DFT results

With r2SCAN molecular dynamics, we obtain for one impact of a neutral 25 eV He atom on pristine tungsten (100) surface (incident along the normal, on a line that passes 0.19 Å from W 1.5 Å below the top and 0.21 Å from W 4.7 Å below the top, slab at 0 K, at the moment of the greatest force on the projectile) (remark: one trajectory, not a mean) a force on the projectile of 98.5 eV/Å, a distance from the projectile to the nearest W atom of 1.01 Å, a depth of the projectile (below the host's highest atom, negative above it) of 0.53 Å and a kinetic energy of the projectile of 1.43 eV.

Calculations on one impact of a neutral 25 eV Ar atom on one-layer-thick 2D MoS2 (incident along the normal, aimed at a point 0.1 Å from the highest Mo atom, on a line that passes 1.77 Å from S at the top and 1.80 Å from S at the top, slab at 0 K, at the moment of the greatest force on the projectile) with r2SCAN molecular dynamics (remark: one trajectory, not a mean) yield a force on the projectile of 24.3 eV/Å, a distance from the projectile to the nearest Mo atom of 1.84 Å, a depth of the projectile (below the host's highest atom, negative above it) of -0.18 Å and a kinetic energy of the projectile of 0.59 eV.